Calculated properties

[LC-ωPBE-D3(BJ)/SMD//B3LYP-D4] the aqueous reaction SiF3(Si(GeH3)(SiH3)2) + H2O → SiF3(OH) + SiH(GeH3)(SiH3)2, undissociated molecules at 1 mol/L in pure water, no explicit solvent (remark: checked against only a few measurements): Gibbs free energy of reaction at 25 °C = -90.1 kJ mol⁻¹
[ωB97M-V/C-PCM//B3LYP-D4] solution-phase reaction H₂O₂ + In(OH)₂(NHInCl₂(H₂O))(H₂O) → InCl₂(OOH)(H₂O) + In(OH)₂(NH₂)(H₂O) (H2O solvent), un-ionized molecules at 1 M in pure water, without explicit solvation (remark: checked against only a few measurements): Gibbs free energy of reaction at 25 °C = 22.3 kJ mol⁻¹
[PBE0-D3(BJ)/SMD//B3LYP-D4] conversion of CH₃C(O)OOH and GeH(GeH₃)(SiH₃)₂ to CH₃COOH and Ge(OH)(GeH₃)(SiH₃)₂ in an aqueous medium, un-ionized molecules at 1 M in pure water, without explicit solvation (remark: checked against only a few measurements): Gibbs free energy of reaction at 25 °C = -340.3 kJ mol⁻¹
[ωB97M-V/C-PCM//B3LYP-D4] conversion of H₂O₂ and Ge(OH)(OGeOH) to Ge(OH)(OOH) and Ge(OH)₂ in an aqueous medium, un-ionized molecules at 1 M in pure water, without explicit solvation (remark: checked against only a few measurements): Gibbs free energy of reaction at 25 °C = 9.5 kJ mol⁻¹
[LC-ωPBE-D3(BJ)/SMD//B3LYP-D4] reaction Si(OH)₃(OC(O)(CH₃)) + HF → CH₃COOH + SiF(OH)₃ in aqueous solution, un-ionized molecules at 1 M in pure water, without explicit solvation (remark: checked against only a few measurements; the continuum hydrates HF too weakly): Gibbs free energy of reaction at 25 °C = -57.1 kJ mol⁻¹
[ωB97M-V/SMD//B3LYP-D4] reaction CH₃C(O)OOH + SiF₃(Si(GeH₃)(SiH₃)₂) → CH₃COOH + SiF₃(OSi(GeH₃)(SiH₃)₂) in water, un-ionized molecules at 1 M in pure water, without explicit solvation (remark: checked against only a few measurements): Gibbs free energy of reaction at 25 °C = -501.1 kJ mol⁻¹, electronic energy of reaction = -507.0 kJ mol⁻¹
[DLPNO-CCSD(T)/CBS//B3LYP-D4 plus ωB97M-V/SMD solvation] conversion of SiF₃(SiH₂CH₃) and H₂O₂ to SiF₃(OSiH₂CH₃) and H₂O in an aqueous medium, un-ionized molecules at 1 M in pure water, without explicit solvation (remark: checked against only a few measurements): Gibbs free energy of reaction at 25 °C = -559.4 kJ mol⁻¹
[LC-ωPBE-D3(BJ)/SMD//B3LYP-D4] conversion of Si(NH₂)₃(SiH₃) and H₂O₂ to Si(NH₂)₃(OSiH₃) and H₂O in an aqueous medium, un-ionized molecules at 1 M in pure water, without explicit solvation (remark: checked against only a few measurements): Gibbs free energy of reaction at 25 °C = -535.6 kJ mol⁻¹
[PBE0-D3(BJ)/SMD//B3LYP-D4] conversion of SiF₃(PH₂) and H₂O to SiF₃(OH) and PH₃ in an aqueous medium, un-ionized molecules at 1 M in pure water, without explicit solvation (remark: checked against only a few measurements): Gibbs free energy of reaction at 25 °C = -78.9 kJ mol⁻¹
[r2SCAN-D4/SMD//B3LYP-D4] solution-phase reaction HF + Ga(OH)₂(NHGaF₂(H₂O))(H₂O) → Ga(OH)₂(NH₂)(H₂O) + GaF₃(H₂O) (H2O solvent), un-ionized molecules at 1 M in pure water, without explicit solvation (remark: checked against only a few measurements; the continuum hydrates HF too weakly): Gibbs free energy of reaction at 25 °C = -34.3 kJ mol⁻¹
[LC-ωPBE-D3(BJ)/SMD//B3LYP-D4] conversion of CH₃C(O)OOH and GeF₂(OH)(SiH₃) to CH₃COOH and GeF₂(OH)(OSiH₃) in an aqueous medium, un-ionized molecules at 1 M in pure water, without explicit solvation (remark: checked against only a few measurements): Gibbs free energy of reaction at 25 °C = -418.0 kJ mol⁻¹
[ωB97M-V/C-PCM//B3LYP-D4] aqueous reaction H2O2 + Si(OH)3(OSi(OH)2(NHSiH3)) → SiH3(NH2) + Si(OH)2(OOH)(OSi(OH)3), un-ionized molecules at 1 M in pure water, without explicit solvation (remark: checked against only a few measurements): Gibbs free energy of reaction at 25 °C = -19.9 kJ mol⁻¹
[PBE0-D3(BJ)/SMD//B3LYP-D4] the aqueous reaction Si(NH2)3(OSiF3) + H3PO4 → Si(OH)(NH2)3 + SiF3(OP(O)(OH)2), undissociated molecules at 1 mol/L in pure water, no explicit solvent (remark: checked against only a few measurements): Gibbs free energy of reaction at 25 °C = 34.6 kJ mol⁻¹
[LC-ωPBE-D3(BJ)/SMD//B3LYP-D4] conversion of H₂O₂ and SiF₂(OH)(NHSiH₃) to SiH₃(NH₂) and SiF₂(OH)(OOH) in an aqueous medium, un-ionized molecules at 1 M in pure water, without explicit solvation (remark: checked against only a few measurements): Gibbs free energy of reaction at 25 °C = 9.9 kJ mol⁻¹
[ωB97M-V/SMD//B3LYP-D4] the aqueous reaction H3PO4 + Sc(OH)2(OScCl2(H2O))(H2O) → ScCl2(OP(O)(OH)2)(H2O) + Sc(OH)3(H2O), undissociated molecules at 1 mol/L in pure water, no explicit solvent (remark: checked against only a few measurements): Gibbs free energy of reaction at 25 °C = 7.4 kJ mol⁻¹, electronic energy of reaction = 9.2 kJ mol⁻¹
[LC-ωPBE-D3(BJ)/SMD//B3LYP-D4] reaction H₃PO₄(aq) + Ga(NH₂)₂(NH₃)(NHGa(NH₂)₂(NH₃))(aq) → P(O)(OH)₂(OGa(NH₂)₂(NH₃))(aq) + Ga(NH₂)₃(NH₃)(aq), un-ionized molecules at 1 M in pure water, without explicit solvation (remark: checked against only a few measurements): Gibbs free energy of reaction at 25 °C = -133.7 kJ mol⁻¹